Calculated properties

We ran r2SCAN+rVV10//rev-vdW-DF2 on the reaction SiOC(CF3)(CHC(CF3)(O))* → hfac* + Si* on Rh(100) (hfac: hexafluoroacetylacetonate) (remark: the same calculation in rev-vdW-DF2 missed its lab check; the barrier may be too low, as DFT didn't follow the whole path) and found that its activation barrier relative to the adsorbed reactant is 0.58 eV.

We ran optB88-vdW//rev-vdW-DF2 on the CH3OH* → CH2OH* + H* step on ruthenium(10-15) carrying 2.4 preadsorbed N,N'-dimethylacetamidinate (Me-amd) ligands per nm² (1.69 nm² cell, Me-amd: N,N'-dimethylacetamidinate) (remark: the same calculation in rev-vdW-DF2 missed its lab check on clean surfaces' barriers) and found that its activation barrier relative to the adsorbed reactant is 0.75 eV and its reverse reaction barrier with respect to separately adsorbed products is 0.84 eV.

When the reaction MoH(Cp)* → Mo(Cp)* + H* on Mo/Si-terminated tetragonal MoSi2(110) is calculated with r2SCAN+rVV10//rev-vdW-DF2 (remark: the same calculation in rev-vdW-DF2 missed its lab check; the top lies below the separated reactants or products), the activation barrier relative to the adsorbed reactant is 0.85 eV.

When the reaction Ir(acac)(CO)2* → Ir(acac)(CO)* + CO* on Ir(111) precovered with 2.5 acac per nm² (1.61 nm² cell, acac: acetylacetonate) is calculated with r2SCAN+rVV10//rev-vdW-DF2 (remark: the same calculation in rev-vdW-DF2 missed its lab check on clean surfaces' barriers), the activation barrier relative to the adsorbed reactant is 0.14 eV, the apparent activation energy relative to the gas-phase reactant is -1.94 eV and the transition-state energy relative to that on the clean surface, both referenced to the gas phase is 1.28 eV.